DFT results

compound  case  functional  remark  result
amorphous SiO$_{2}$ surface with an OH density of 4.1 nm⁻²  reaction O-H* + AlCl3 → O-AlCl2* + HCl, 1.45 nm² supercell  optB88-vdW//r2SCAN+rVV10  r2SCAN+rVV10 missed its lab check on barriers; one patch of a glass that a learned potential made; the adsorbed and transition states count from slightly different forms of the surface; the slab has a lower form  activation barrier relative to the adsorbed state 0.73 eV
Si(110):Cl  reaction GeH4(g) + Cl* → H* + GeH3Cl(g) (exchange with a surface group; the two bonds swap partners) at a surface Si atom, 1.25 nm² surface cell  ωB97M-V//r2SCAN+rVV10  not checked against measurements; includes the strain of a crowded layer  E$_{a}$ from the adsorbed state 2.46 eV; energy of the transition state above the separated reactants 2.26 eV; reverse reaction barrier relative to the adsorbed product state 2.75 eV; overall reaction barrier, maximum energy rise from any state to a subsequent state, including product desorption 2.46 eV
unmodified α-Al$_{2}$O$_{3}$(0001) surface  etch step CHF3(g) → CF2 (near the surface, with no covalent bond to it) + F (on 1 Al) + H (on 1 O) (CHF3 breaking its C-F bond), 1.37 nm² surface cell  rev-vdW-DF2//r2SCAN+rVV10  not checked against measurements  E$_{a}$ from the adsorbed state 0.56 eV; ΔE$_{TS}$ (relative to the separated reactants) -0.13 eV; reverse activation barrier, E$_{a}$,rev 0.03 eV
NH$_{2}$/NH-terminated β-Si$_{3}$N$_{4}$(0001) (6.0 NH$_{2}$/nm², 6.0 NH/nm²)  etch step (*N)2(*NH)SiF + H2O(g) → (*N)2SiF(OH)···*NH2 (H2O adding across the Si-N back bond (to *NH); biaxially strained by +2%), 1.56 nm² surface cell  HSE06-D3(BJ)//r2SCAN+rVV10 with a CCSD(T) cluster correction  r2SCAN+rVV10 missed its lab check on barriers  E$_{a}$ (from the adsorbed state) 1.78 eV; ΔE$_{TS}$ vs. isolated reactants 1.39 eV; reverse activation barrier 0.75 eV
chlorine-passivated Si$_{0.5}$Ge$_{0.5}$(100)-(2×1) surface with a single Cl on every dimer atom  reaction Si2H6 → SiH2(SiH3)* + H* (opening one of the surface's Si-Ge bonds), 1.22 nm² supercell  rev-vdW-DF2//r2SCAN+rVV10  r2SCAN+rVV10 missed its lab check on barriers; a lower path may exist; a lower, reacted state exists; one random arrangement of the alloy  activation barrier relative to the adsorbed state 1.75 eV
GaN(0001) with a mixed termination of 75% Ga–OH and 25% Ga–H$_{2}$O  etch step *Ga + *OH + HCl(g) → *Ga-Cl + H2O(g) (HCl turning OH into H2O), 1.05 nm² surface cell  rev-vdW-DF2//r2SCAN+rVV10  not checked against measurements; a higher saddle may lie on the way; other bonds change too; the polar slab has an unscreened field; the saddle covers only a later part of the step; the saddle may be that of another motion; the surface is metastable, as it has a lower form  activation energy from the initial state 0.10 eV; ΔE$_{TS}$ (relative to the separated reactants) -0.49 eV
amorphous Ta2O5  reaction Ta-O + H2 → Ta-H + H-O of one molecule with one Ta-O bond, at the bond with the lowest transition state found  r2SCAN on r2SCAN+rVV10 geometries  barely checked against measurements; a learned potential made the glass; probably about 0.2 eV too low, to judge by coupled cluster on molecules; the search is unsure in glasses with a metal; reducing the cations instead may be far more favourable; the attacked bond doesn't fully break  ΔE‡ relative to the molecule's lowest minimum beside the bond 0.74 eV
hydroxylated monoclinic ZrO$_{2}$(001) surface with a bridging OH density of 7.5 nm⁻²  reaction O-H* + HfCl4 → O-HfCl3* + HCl (first ligand exchange), 1.07 nm² surface cell  HSE06-D3(BJ)//r2SCAN+rVV10  r2SCAN+rVV10 missed its lab check on barriers; a higher saddle may lie on the way; a lower path may exist; the saddle covers only a later part of the step  E$_{a}$ from the adsorbed state 1.28 eV; energy of the transition state above the separated reactants -1.71 eV; reverse reaction barrier relative to the adsorbed product state 0.62 eV
TiN(100) (clean surface)  reaction [C2H6N]* + Mo(PhEt)2 → [C2H6N]Mo(PhEt)* + PhEt (Mo(PhEt)2 = bis(ethylbenzene)molybdenum) at a full inhibitor layer of bis(dimethylamino)dimethylsilane (bound by SiMe2(NMe2)2 → SiC4H12N* + C2H6N*; 1.1 per nm²), less one molecule per cell,, 1.78 nm² supercell  r2SCAN+rVV10  not checked against measurements; from a constrained structure, not a true saddle; its electronic state is in doubt; the true top may be higher  activation barrier relative to the adsorbed state 2.15 eV
otherwise H-covered Si(001)-2×1, with one C atom in the nearest like top site that isn't bonded to the site  reaction Si2H6(g) → SiH3* + SiH3* (dissociative adsorption) at the two atoms of one dimer (bare Si and bare Si), 2.36 nm² cell  HSE06-D3(BJ)//r2SCAN+rVV10 with a ωB97M-V cluster correction  r2SCAN+rVV10 missed its lab check on barriers  E$_{a}$ from the adsorbed state 0.43 eV; energy of the transition state above the separated reactants -0.10 eV; barrier for the reverse reaction 2.64 eV; energetic span of the reaction path (largest rise from any state to a later one) 0.43 eV
amorphous HfO$_{2}$ surface with an OH density of 6.7 nm⁻²  reaction C5H13O2Si* + H* → C3H8 + C2H6O2Si* at a full inhibitor layer of trimethoxy(propyl)silane (bound by Si(nPr)(OMe)3 + H* → SiC5H13O2* + CH4O; 2.5 per nm²), 1.19 nm² supercell  ωB97M-V//r2SCAN+rVV10  r2SCAN+rVV10 missed its lab check on layers' densities and losses; one patch of a glass that a learned potential made  activation energy E$_{a}$ 2.36 eV; reaction energy to the adsorbed products -0.08 eV; reaction energy to the separated products 0.35 eV; by-product desorption energy 0.43 eV
Mo native oxide, modeled as a-MoO$_{3}$ with 4.1 OH/nm²  reaction BuSH → SBu* + H* (by S-H scission; BuSH = butanethiol), 1.46 nm² supercell  HSE06-D3(BJ)//r2SCAN+rVV10  r2SCAN+rVV10 missed its lab check on barriers; from a constrained structure, not a true saddle; one patch of a glass that a learned potential made  activation barrier relative to the adsorbed state 1.29 eV; saddle-point energy relative to the isolated reactants 0.46 eV
clean W(110)  reaction [C2H3O2]* + MoOCl4 → Cl* + [C2H3O2]MoOCl3* at a full inhibitor layer of acetic acid (bound by AcOH → C2H3O2* + ½ H2; 7.4 per nm²), 1.48 nm² supercell  r2SCAN+rVV10  not checked against measurements; from a constrained structure, not a true saddle; its electronic state is in doubt; the adsorbed precursor is ionized, so this holds only at about one per cell  activation barrier relative to the adsorbed state 4.17 eV
clean TiO$_{2}$-terminated (001) surface of tetragonal SrTiO$_{3}$  etch step *TiF2 + HF(g) → *TiF2-F + H (on 1 O) (HF splitting its H-F bond; once the site has reacted with 2 HF), 1.21 nm² surface cell  rev-vdW-DF2//r2SCAN+rVV10  not checked against measurements; a barrierless path may exist; a lower path may exist; the reference surface relaxed to a lower form  activation barrier from an intermediate 0.37 eV; ΔE$_{TS}$ (relative to the separated reactants) -0.28 eV
Ge(100)-(2×1):H with one H per dimer atom  reaction GeH4 → GeH3* + H*, 1.28 nm² supercell  r2SCAN+rVV10  this method missed its lab check on barriers  activation barrier relative to the adsorbed state 1.95 eV; saddle-point energy relative to the isolated reactants 1.74 eV